DFT results

We ran DFT-r2SCAN on TiSc5As6 in C2/m, No. 12 and found that its stiffness coefficient c44 is 78.0 GPa, its stiffness coefficient c55 is 77.4 GPa, its stiffness coefficient c66 is 64.0 GPa, its stiffness coefficient c15 is -19.0 GPa, its stiffness coefficient c25 is 19.4 GPa and its stiffness coefficient c35 is 0.0 GPa.
We ran r²SCAN+rVV10 on Ga4MnZnSe8 in P-4, No. 81 and found that its electron mass m* in the basal (ab) plane is 0.26 m_e and its electron effective mass along c is 0.31 m_e.
We ran DFT-r2SCAN on SnNiLa in Pnma, No. 62 and found that its size of the Ni NMR quadrupolar coupling C_Q is 6.73 MHz, its highest NQR transition frequency for Ni is 3.64 MHz, its electric field gradient V_zz at Sn is -2.95 ×10²¹ V/m² and its Sn quadrupolar asymmetry parameter η_Q is 0.99.
When Np2MnCl8 in C2/m, No. 12 is calculated with r²SCAN+U+rVV10, the shortest Mn–Cl bond length is 2.53 Å and the shortest Np–Cl bond length is 2.72 Å.
When Ta2MoZn in P4/mmm is calculated with DFT-r2SCAN, the ΔE_f is -0.10 eV per atom.
When FrFe2F6 in I41/amd is calculated with r²SCAN+U, the magnitude of the spin contribution to the iron magnetic moment in the presence of SOC is 3.82 μ_B.
We ran DFT-r2SCAN on SrCaCuS3 in Cmcm and found that its stiffness coefficient c44 is -2.4 GPa, its stiffness coefficient c55 is 28.5 GPa and its stiffness coefficient c66 is 37.6 GPa.
We ran r²SCAN+rVV10 shifted to the HSE06 gap on KYb(C2O4)2·4H2O in C2/c and found that its static index of refraction (electronic only) is 1.51, its high-frequency relative permittivity is 2.28, its RI at 589 nm is 1.52, its birefringence Δn at long wavelengths is 0.052, its birefringence (λ = 589 nm) is 0.054 and its Abbe value is 73.